Formula  Space group  Functional  In-site bond length averaged over the 6 nearest neighbours [Å]
MgIn2HfN4  P2/m  r2SCAN meta-GGA  2.323
In4SeS4  C2/m  r2SCAN meta-GGA  2.748
In6S4Se2Te3  Cm  rev-vdW-DF2  2.873
InTeCl (indium telluride chloride)  C2/m  r2SCAN+rVV10  2.952
Ca2LaInCu2Se6  Pm  HSE06 hybrid DFT  2.798
In4SbTe3S  Cm  r2SCAN meta-GGA  3.007
InLu5N6  C2/m  DFT (PBEsol)  2.397
In5Br4I  C2/m  r2SCAN meta-GGA  3.349
InSbSTe2  Cm  DFT (PBEsol)  3.042